First-principles data

According to rev-vdW-DF2, the (100) surface of TiSiNbGe3 (space group C2) (8.6 Å film) has a work function of 4.40 eV. According to MACE-MPA-0 (machine-learned potential), the (101) intermetallic WIr5Al4 surface (space group P4/mmm) (11.4 Å thick) has a surface energy of 2.74 J/m². At the SCAN+rVV10 level, the (001) surface of ZrCrB (space group P4/nmm) (20.1 Å film) shows a work function of 3.78 eV. According to r2SCAN+SOC, neutral gold on the zinc site in intermetallic Au4AgZn2Al (space group R-3m) (32 atoms/cell) has a density of states within about 0.4 eV of the Fermi level of 0.259 states/eV per atom. At the HISS level, a (100) slab of lanthanum nickel ruthenium germanide (LaNiRuGe2) (space group I-4m2) (8.1 Å thick) (remark: doubtful: the cells may differ in a second way, such as a distortion that only some of them made, so their differences needn't come from the stated change) shows a work function of 4.11 eV. At the LDA level, the (010) orthorhombic KCNS surface (9.9 Å thick) shows a calculated band gap of 4.11 eV. At the RS-DDH level, lead on the gold site in radium gold indium oxide (Ra2AuInO4) (space group P4/mmm) (substitution level 1/4) shows a net spin moment of the cell of 1 μB and a largest spin moment on one atom of 0.210 μB. At the vdW-DF2 level, a neutral Ni vacancy (site 2 of 4) in PtNi4CuAl6 (space group P4mm) (24-atom cell) shows a density of states within about 0.4 eV of the Fermi level of 0.348 states/eV per atom.